Computed values

compound; symmetry; theory; remark; result
Pt(100) on TmMg(100); -; r2SCAN+rVV10; -; "work of separation 5.35 J m-2; shortest distance across the interface 2.49 angstrom; contact potential difference 2.69 eV"
Pm-3m MgAg(110) on F-43m VFeSb(110); -; r2SCAN+rVV10; -; "shortest distance across the interface 2.67 angstrom; interfacial dipole -0.0201 eV"
Ag3PS4(010)/CaCrO4(100) heterojunction; -; r2SCAN+rVV10 with HSE06 band edges; -; "valence band step from CaCrO4 to Ag3PS4 2.49 eV; conduction band step from CaCrO4 to Ag3PS4 1.23 eV"
monolayer ZnPS3 stacked on monolayer GaGeTe; -; HSE06 with r2SCAN's spin-orbit shift; -; "calculated bandgap of GaGeTe 1.58 eV; calculated bandgap of ZnPS3 3.43 eV"
I4/mmm In(101) on Pm-3m NiAl(110), fit 2; -; r2SCAN+rVV10; -; "work of separation 1.76 J m-2; shortest distance across the interface 2.63 angstrom; contact potential difference -0.855 eV"
MgGeAs2(110)/AgAlSe2(110) heterojunction; -; r2SCAN+rVV10 with HSE06 band edges; -; "valence band step from AgAlSe2 to MgGeAs2 0.791 eV; conduction band step from AgAlSe2 to MgGeAs2 -0.00828 eV"
AlSb(110)/CaCd2Sb2(10-11) heterojunction; -; r2SCAN+rVV10 with HSE06 band edges; -; "valence band step from CaCd2Sb2 to AlSb -0.382 eV; conduction band step from CaCd2Sb2 to AlSb 0.593 eV"
NiSi2(110) on Nb2B3(010); -; r2SCAN+rVV10; -; "work of separation 3.81 J m-2; shortest distance across the interface 2.40 angstrom; contact potential difference 0.620 eV"
Bi4O7(010)/Si(111) heterojunction; -; r2SCAN+rVV10 with HSE06 band edges; -; "valence band step from Si to Bi4O7 -0.597 eV; conduction band step from Si to Bi4O7 0.378 eV"
YOBr on In2Se3-down; -; r2SCAN+rVV10; -; "binding energy Eb 10.7 meV Å⁻²; d_interlayer 3.51 angstrom; interfacial dipole -0.0614 eV"
TiAl3(112) on Ta2O5(100); -; r2SCAN+rVV10; -; "shortest distance across the interface 1.88 angstrom; interfacial dipole -0.255 eV"
PbS(110) on CaTiO3(100); -; r2SCAN+rVV10; -; "work of separation 0.548 J m-2; shortest distance across the interface 2.39 angstrom; interfacial dipole -0.147 eV"
monolayer MoTeS stacked on monolayer WSi2N4; -; r2SCAN+rVV10; -; "binding energy Eb 19.6 meV Å⁻²; d_interlayer 3.35 angstrom; interfacial dipole 0.122 eV"
Ba2ZrS4(001)/monoclinic BiVO4(010) heterojunction; -; r2SCAN+rVV10 with HSE06 band edges; -; "valence band step from BiVO4 to Ba2ZrS4 1.13 eV; conduction band step from BiVO4 to Ba2ZrS4 -0.642 eV"
SrZr0.25Hf0.75O3/PbHf0.25Ti0.75O3 on PbHf0.25Ti0.75O3(001); -; a dielectric-dependent hybrid with spin–orbit coupling; this method failed a lab check: barrier for electrons; conduction band step from SrZr0.25Hf0.75O3 to PbHf0.25Ti0.75O3 -2.27 eV
Fe3In; Pmmn, orthorhombic; r²SCAN; -; magnetization M 2.0 Bohr magnetons per atom